amorphous gallium-zinc oxide (1:1 Ga:Zn), Zn atom (bonded to 4 O at 1.90 to 2.06 Å) (the higher in coupling of 2 such), pristine, quenched model 3
functional: LAK on r2SCAN geometries
remark: such values missed their lab check; a learned potential made the glass
⁶⁷Zn quadrupolar coupling constant C_Q: 25.3 MHz

the first transition state in the aqueous cleavage of the Si-Si bond of Si(SiH3)(OH)2-SiH3 (a cluster model of silicon) by OH⁻, 6 further explicit waters, etchant at 1 mol/L, associative path; at this point: Si-O forms and 2 H transfers
functional: B3LYP-D4/C-PCM
interatomic distance r(Si-Si) for the bond to the departing group: 2.351 Å
absolute value of the imaginary frequency: 550 cm⁻¹
forming Si–O bond distance: 2.679 Å
angle between the forming bond and the leaving-group bond: 77 °

P42/nmc-phase HfO₂ whose cation sites are 6.25% Tm and whose O sites are 1.56% vacant, the vacancies compensating the dopant, zero pressure, one Hf₃₀Tm₂O₆₃ SQS
functional: r2SCAN
remark: the same calculation in r2SCAN+rVV10 missed its lab check; the tetragonal cell is distorted, and is tetragonal only on average; linear only in small fields; functionals disagree widely
mean static dielectric constant at fixed strain: 38.7
minimum principal static dielectric constant (clamped, constant strain): 20.3
intermediate principal component of the static permittivity tensor (clamped): 39.3
largest principal low-frequency dielectric constant, clamped (fixed strain): 56.6

CHF₃(ads) on clean Pt(111), undissociated, 0.94 molecules/nm²
functional: r2SCAN+rVV10
surface preparation energy (distortion to the adsorption geometry): 0.00 eV
deformation energy of the adsorbate: 0.00 eV
interaction energy of adsorbate and substrate frozen in their adsorbed geometries: -0.30 eV
nonlocal correlation contribution to the adsorption energy (dispersion): -0.20 eV
adsorption-induced change in zero-point energy: 0.00 eV
highest-frequency harmonic mode of the adsorbate: 3031 cm⁻¹

Langmuir–Hinshelwood step cyclo[CCCH₂CHCCHCHCH](a) + O(a) → cyclo[CCCHCHCCHCHCH](a) + OH(a) over Rh(100)
functional: harmonic transition-state theory on RPBE//rev-vdW-DF2
log10 of the site-normalized forward rate constant in s⁻¹ at unit coverages, 200 °C: 1.4
log10 of the site-normalized forward rate constant in s⁻¹ at unit coverages, 300 °C: 3.3
log10 of the site-normalized forward rate constant in s⁻¹ at unit coverages, 400 °C: 4.7
log10 of the reverse rate coefficient in s⁻¹ per surface site at 300 °C, for unit coverages of the reacting species: 3.6

Zn/Mo co-substituted Pca2₁ ZrO₂ (Zn on 6.25% of cation sites, Mo on 6.25% of cation sites), zero pressure, one Zr₂₈Zn₂Mo₂O₆₄ SQS
functional: LDA
remark: not checked against measurements
ε_∞ (mean): 5.79

amorphous HfO2 with 6.7 F per nm², O atom (bonded to C, and to 2 Hf of the surface) of intact adsorbed HCOOH, coverage 0.84 per nm²
functional: r2SCAN on r2SCAN+rVV10 geometries
remark: one small patch, and a learned potential made the glass; the surface is metastable, as it has a lower form; at best metastable, as a reacted form is lower; a bond of the surface opens
ground-state QTAIM charge of O: -1.27 e
atoms-in-molecules (AIM) charge on O with the core vacancy present and its charge counted: -0.73 e
Bader electrons gained by the adsorbate upon core-hole creation (overestimates the charge transfer): 0.18

rutile TiO₂, (101) film coherently strained to SnO₂, space group P1, axes of the ideal rutile cell
functional: r2SCAN+rVV10
remark: not checked against measurements; functionals disagree on how polar it is; undoped rutile TiO2 comes out much too soft
polar displacement parallel to a averaged over titanium sites: 0.005 Å
b component of the average Ti polar displacement: 0.001 Å
average polar shift of Ti in the c direction: 0.003 Å